According to HSE06+D3, Na2HfSe3 (C2/m) has a formation energy from the elements of -1.53 eV atom⁻¹. At the DFT-PBE level, RbMnAs (P4/nmm) shows a formation energy from the elements of -0.34 eV atom⁻¹. At the r²SCAN+rVV10 level, ThCl3 (P63/mmc) shows a formation energy from the elements of -2.22 eV atom⁻¹. According to DFT-r2SCAN, ScZrBe4 (F-43m) has a formation energy from the elements of -0.08 eV atom⁻¹.